First-principles data

At the LAK + Boltzmann transport with a constant mean free path level, LaNiSn2 (Cmcm) (r2SCAN structure, axes a < c < b) (remark: the same calculation in r2SCAN missed its lab check) shows a n_H(295 K) from the magnitude of the mean Hall coefficient of 2.00 ×10²² cm⁻³ and a Hall mobility μ_H at 295 K per nanometer of mean free path of 1.73 cm2/V·s.
According to transition-state theory on ωB97M-V//PBE0-D3(BJ), the gas-phase reaction NbBr5 + H2O → NbBr4(OH) + HBr (remark: not checked against measurements; the barrier from the reactants' complex may be much higher) has a decadic logarithm of the rate per molecule (s⁻¹) at T = 200 °C with 100 Pa of the co-reactant of 0.4, a decadic logarithm of the rate per molecule (s⁻¹) at T = 300 °C with 100 Pa of the co-reactant of 0.8 and a decadic logarithm of the rate per molecule (s⁻¹) at T = 400 °C with 100 Pa of the co-reactant of 1.1.
At the HISS level, O_i in amorphous InGaZnO4 (at a site where it rests at charge 0 as a peroxide ion, with O bonded to Ga at 1.99 Å, Zn at 2.06 Å, In at 2.30 Å, and O bonded to Zn at 1.99 Å, Zn at 2.20 Å) (remark: a learned potential made the glass; not checked against measurements, and a related check on crystals missed; a single hole may be bound too weakly; one site in one model) shows a (0/−1) level's depth below the conduction band minimum of 1.23 eV, a (−1/−2) level's depth below the conduction band minimum of 2.26 eV, a (0/−1) level relative to the valence band maximum of 2.04 eV and a (−1/−2) level relative to the valence band maximum of 1.01 eV.
According to HSE06 on r2SCAN geometries, the shifted antiphase boundary on (110) in GaSb (F-43m) (after sliding sideways from the ideal structure, repeated every 30 Å) (remark: not checked against measurements; a shift away from the gap comes only from the repetition) has a computed bandgap narrowing of 0.102 eV, a valence band edge shift with respect to the perfect crystal of 0.130 eV and a conduction-band-edge shift with respect to the defect-free crystal, ΔE_CBM of 0.028 eV.
At the ωB97M-V//ωB97X-D3(BJ) level, the gas-phase dissociative electron attachment e⁻ + C5Me5H → C10H15 (SMILES [CH2]C1=C(C)C(C)C(C)=C1C) + H⁻ (parent molecule: pentamethylcyclopentadiene) (remark: not checked against measurements) shows a thermodynamic threshold (T = 0 K) of 2.86 eV.
At the r2SCAN on r2SCAN+rVV10 geometries level, one triplet O2 molecule in OSG (SiCOH) with one methyl group per three Si atoms (modeled as Si30C10O55H30) (remark: not checked against measurements; the glass is a bond-switching model; the search can miss sites where the gas takes an electron or reacts) shows an insertion energy at the most favorable site (from the gas phase, negative when bound, median across 5 cells) of -0.08 eV.
According to PBEsol ΔSCF on r2SCAN+rVV10 geometries, a Si atom (in C4H12N2Si; bonded to 2 N, and to O and Ru of the surface) of reacted SiH2(NMe2)2 (split into C4H12N2Si (on O and Ru) and 2 × H (on Ru)) on O-precovered Ru(0001) (0.25 ML, hcp sites, 2×2) (surface coverage 0.99 nm⁻²) (remark: not checked against measurements; other products may be lower) has a core-level Si 2p3/2 binding-energy shift (relative to Si bonded to 2 H and 2 N in gaseous SiH2(NMe2)2, after adding the adsorbate-free surface's work function) of -0.56 eV.
According to HSE06, B on Si's site next to interstitial H in alpha-quartz SiO2 (P3221) (charge +1, spin 1/2, about C1 symmetry, nucleus: B with 4 O at 1.37 to 1.60 Å, part of the defect, 1.48 Å from the atom with the most spin) (remark: HSE06, which gave the structure, may spread the hole too far) has a nuclear quadrupole coupling constant of ¹¹B of -1.64 MHz, an electric field gradient asymmetry parameter of 0.60, a Voronoi spin population of the atom of -0.018 electrons, a N_s↑ − N_s↓ in the atom's PAW sphere of -0.005 electrons and a l = 1 component of the spin population in the atom's PAW sphere of -0.014 electrons.
According to ωB97X-D3(BJ), the reactant complex of the gas-phase reaction C6H5NH2 + Si(NH2)(OSiH3)3 → NH3 + Si(OSiH3)3(NHC6H5) (singlet; second reactant: a molecular model of an amino group on oxide; surface modeled: silicon oxynitride) has a molar entropy at 298 K and 1 bar referenced to the isolated reactants of -199.1 J/(mol K) and a sum of Hirshfeld charges on the atoms of the first reactant of 0.09 e.
According to rev-vdW-DF2//r2SCAN+rVV10, DMAC on Si(111) with every top-layer Si atom capped by one F (coverage 0.87 per nm², reacted: AlC2H6FCl (with F from the surface, on Si)) (remark: not checked against measurements; an idealized termination; counts from the monomer, though the vapour can be largely dimers; other products may be lower) has a reactive chemisorption energy, gas-phase reference (negative = exothermic) of -0.64 eV.
According to LAK on r2SCAN geometries, an O atom (bonded to 1 In, 1 Ga and 1 Zn; 2.63 Å from the defect) at interstitial H (charge -1; as a hydroxyl; nearest metals Ga at 2.4 Å, In at 2.6 Å, Zn at 2.9 Å, Ga at 3.1 Å and Ga at 3.3 Å) in amorphous In-Ga-Zn oxide (In:Ga:Zn = 1:1:2) (remark: such values missed their lab check; a learned potential made the glass; metals trap two of the electrons, and in HSE06 such forms are almost never as stable as charge +1; includes a lasting rearrangement of the glass) has a nuclear quadrupole coupling constant C_Q of ¹⁷O of 5.53 MHz.
At the r2SCAN+rVV10//rev-vdW-DF2 level, the reaction 13/3 [Al(CH3)2Cl]2(g) + TiI4(g) → Al3Ti(s) + 13/3 Al(CH3)Cl2(g) + 4/3 AlI3(g) + 13 CH3(g) (remark: this method missed its lab check, putting depositions too far uphill) shows a ΔE_elec of reaction of 27.29 eV, a reaction Gibbs energy at 200 °C with all gaseous species at partial pressures of 1 bar of 16.47 eV, a reaction Gibbs energy at 300 °C with all gaseous species at partial pressures of 1 bar of 14.52 eV and a reaction Gibbs energy at 400 °C with all gaseous species at partial pressures of 1 bar of 12.60 eV.
According to transition-state theory on optB88-vdW//r2SCAN+rVV10 (no better than guessing on published processes), the initial uptake of trichloro(cyclopentadienyl)hafnium after the inhibitor butanethiol (100 Pa; a layer with a one-molecule gap in each cell wherever it stays) on bare Cu(111) versus amorphous SiO2 with 4.1 OH per nm² (precursor at 10 Pa) (remark: r2SCAN+rVV10 missed its lab check on sticking probabilities; first steps on ideal surfaces, not a film's selectivity; one patch of a glass that a learned potential made; the limits are for a further step that takes 1 s or no time; the slab has a lower form; this approach missed its lab check on selectivity; uptake on SiO2 may be too low) has a lower bound on the base-10 logarithm of the uptake rate on Cu(111) relative to SiO2 at 150 °C of -30.5, a lower bound on the base-10 logarithm of the uptake rate on Cu(111) relative to SiO2 at 250 °C of -25.7, a maximum log10 ratio of uptake rates, Cu(111) over SiO2, at 150 °C (upper bound) of -21.5 and a maximum log10 ratio of uptake rates, Cu(111) over SiO2, at 250 °C (upper bound) of -17.5.
According to rev-vdW-DF2//r2SCAN+rVV10, MoF6 adsorbed on a full inhibitor layer of (dimethylamino)trimethylsilane (bound by SiMe3(NMe2) + H* → SiC3H9* + C2H7N; 2.7 per nm²) on a-Al2O3 (7.2 OH/nm²) (slab cell with a surface area of 1.11 nm²) (remark: not checked against measurements; one patch of a glass that a learned potential made; the slab has a lower form) has an energy of molecular adsorption, with negative values meaning bound of -0.35 eV.
According to PBEsol, the (41-54) twin boundary in WC-type TaN (remark: not checked against measurements; a lower structure may exist; the cut leaves faces that lie above the crystal's plain ones) has an ideal work of separation of 3.90 J/m^2.
According to transition-state theory on ωB97M-V//PBE0-D3(BJ), the gas-phase reaction Bi(NEtMe)3 → BiH(NEtMe)2 + MeN=CHMe (remark: not checked against measurements) has a log10 of the first-order rate coefficient at the high-pressure limit, in s⁻¹, at 200 °C of -8.5, a log10 of the first-order rate coefficient at the high-pressure limit, in s⁻¹, at 300 °C of -4.6 and a log10 of the first-order rate coefficient at the high-pressure limit, in s⁻¹, at 400 °C of -1.9.
At the r2SCAN level, the Sn_Ga–V_Ga complex in beta-gallia (q = -2, 4-fold coordinated Ga site, host Ga–O bond lengths 1.84–1.87 Å) (remark: such values missed their lab check) shows an initial-state O 1s core-level binding-energy shift relative to the perfect crystal, averaged over 2 atoms 2.0 Å from the defect center of -0.85 eV, an initial-state O 1s core-level binding-energy shift relative to the perfect crystal, averaged over 4 atoms 2.1 Å from the defect center of -0.88 eV and an initial-state O 1s core-level binding-energy shift relative to the perfect crystal, averaged over 2 atoms 3.8 Å from the defect center of -1.97 eV.
According to HSE06 ΔSCF, an O atom (bonded to 3 Hf at 2.05 to 2.08 Å; 4.7 Å into the amorphous HfO2 from the interface) in a stack of amorphous HfO2 film on amorphous SiO2 (remark: atoms' shifts narrowly missed their lab check; one small model of the interface) has an O 1s XPS peak shift towards higher binding energy from the average position inside the amorphous HfO2 of -0.46 eV.
At the ωB97M-V//ωB97X-D3(BJ) level, gaseous [AlI3]2 (name: aluminium triiodide dimer) (remark: not checked against measurements) shows an adiabatic ionization energy (rearranged cation) of 8.57 eV, a vertical electron affinity EA_v of 0.70 eV, an adiabatic EA (anion rearranges during geometry optimization) of 2.08 eV and an anion VDE (rearranged anion structure) of 4.19 eV.
At the ωB97M-V/SMD//B3LYP-D4 with 12 explicit outer waters plus a DLPNO-CCSD(T) correction found without them level, the deprotonation of [Cu(OH)(H2O)] to [Cu(OH)2]⁻ and H⁺ in aqueous solution (remark: the same calculation in ωB97M-V/SMD missed its lab check; the method's mean absolute error on like measurements is 1.9 log units) shows an acidity constant pK_a at 25 °C of 10.5.
At the TASK level, nitrogen replacing a dangling-bond germanium atom back-bonded to three germanium atoms close to the Ge(001)–Al2O3 interface (interface 2 (lower Ge(001) face in contact with Al2O3), 0.5 Å into the Ge) (remark: one site in one model; one charge is only metastable; the same calculation in HSE06 missed its lab check) shows a thermodynamic transition level ε(-1/-2) relative to the Ge valence band maximum of 0.74 eV.
At the HSE06 level, fluorine interstitial defect in a-In-Zn-O, In/Zn = 1/5 (site occupied as fluoride at defect charge -1, F shared by two In cations 2.13 and 2.38 Å away, electron chemical potential at the CBM, ½F2 reference state) (remark: a learned potential made the glass; not checked against measurements; one site in one model) shows an E^f (q = -1) of -3.26 eV.
At the r2SCAN-D4//PBE0-D3(BJ) level, the gas-phase reaction InEt2(hmds) + NH3 → InEt2(NH2) + SiMe3(NHSiMe3) (hmds: bis(trimethylsilyl)amido) (remark: not checked against measurements; the saddle lies below the separated products; the barrier from the reactants' complex may be much higher) shows a single-step enthalpy barrier at 298 K from separated reactants of -8.2 kJ mol⁻¹.
In the lab, LaPd2Sb2 (P4/nmm) shows a = 4.568, c = 10.266 Å (CaBe2Ge2 type, polycrystal, x-ray diffraction). According to r2SCAN, LaPd2Sb2 (No. 129) has a cell parameter a of 4.679 Å and a c of 10.494 Å.
According to r2SCAN+rVV10, monoclinic (P21/c) Hf0.5Zr0.5O2 with Al on 12.5% of the cation sites and Ta on 12.5% of the cation sites (stress-free, one quasi-random Hf12Zr12Al4Ta4O64 cell) (remark: not checked against measurements) has a computed band-gap energy (counting any defect levels) of 3.88 eV.
At the r2SCAN+rVV10//rev-vdW-DF2 level, the reaction WH2Cp2* + H* → WHCp2* + H2* on W(110) (remark: the same calculation in rev-vdW-DF2 missed its lab check; the barrier may be far too high, as the path may not begin at the reactant's lowest pose) shows an E_act vs. separately adsorbed reactants of 5.89 eV.
At the transition-state theory on ωB97M-V//r2SCAN+rVV10 level, the reaction HfCl4 → HfCl3* + Cl* at a full inhibitor layer of (dimethylamino)trimethylsilane (bound by SiMe3(NMe2) + H* → SiC3H9* + C2H7N; 2.5 per nm²) on a-HfO2 (6.7 OH/nm²) (supercell area 1.19 nm², p_gas = 10 Pa) (remark: not checked against measurements; a higher saddle may lie on the way; from a constrained structure, not a true saddle; one patch of a glass that a learned potential made; the product can fall back, so it assumes a further step that takes 1 s; with estimated vibrations) shows a log10 of the net rate per site in s⁻¹ at 150 °C, for this reaction in the absence of competing ones of 2.5, a log10 of the net rate per site in s⁻¹ at 250 °C, for this reaction in the absence of competing ones of 2.2 and a log10 of the net rate per site in s⁻¹ at 350 °C, for this reaction in the absence of competing ones of 0.1.
At the r2SCAN molecular dynamics level, the C recoil in carborundum (SiC) (No. 216) (184-atom cell, T = 0 K, struck atom bound to 4 Si atoms, initial momentum tilted about 3° from [111] and 68° from the direction of a bonding partner, Si atom 3.2 Å forward along the recoil axis at a lateral offset of 1.6 Å) (remark: not checked against measurements) shows a threshold displacement energy for any permanent damage of 19.7 eV and a minimum recoil energy to create a vacancy–interstitial pair of either the recoiling atom or another atom of 21.6 eV.
At the HSE06-D3(BJ)//r2SCAN+rVV10 level, the reaction [C2F3O2]* + HfCp(NMe2)3 → NMe2* + [C2F3O2]Hf(C5H5)(NMe2)2 (HfCp(NMe2)3 = (cyclopentadienyl)tris(dimethylamido)hafnium) at a full inhibitor layer of CF3COOH (bound by CF3COOH + NH2* → C2O2F3* + NH3; 3.4 per nm²), less one molecule per cell, on non-crystalline Si3N4 with 4.3 surface NH2 and 4.3 surface NH per square nanometer (slab cell with a surface area of 1.16 nm²) (remark: not checked against measurements; its edge-sharing tetrahedra may be unusually reactive; one patch of a glass that a learned potential made; the slab has a lower form) shows a reaction energy to the adsorbed products, relative to the separated reactants of -1.44 eV and an energy of the separated products relative to the separated reactants of -0.64 eV.
At the r2SCAN+rVV10 level, RuO4 precursor or reactant on an unpassivated monoclinic ZrO2(-111) surface (molecular adsorption, coverage 0.75 nm⁻²) shows a Bader net charge on the adsorbed molecule or its fragments of -0.23 e and a vacuum energy level shift on adsorption of -0.01 eV.
According to CCSD(T)//ωB97X-D3(BJ), the As⁺ + H + 2e⁻ channel of gas-phase AsH electron ionization (remark: not checked against measurements; an atom's spin-orbit lowering may be too small) has a thermodynamic threshold (T = 0 K) of 12.48 eV.
According to HSE06, the point defect Ni_Ge in zinc blende Ge0.5Si0.5 has a nearest-neighbor Ni-Si distance (charge state 0) of 2.21 Å, a Δr(Ni) from the lattice site, q = 0 of 0.21 Å, a nearest-neighbor Ni-Si distance (charge state -1) of 2.21 Å, a Δr(Ni) from the lattice site, q = -1 of 0.16 Å, a nearest-neighbor Ni-Si distance (charge state -2) of 2.17 Å and a Δr(Ni) from the lattice site, q = -2 of 0.08 Å.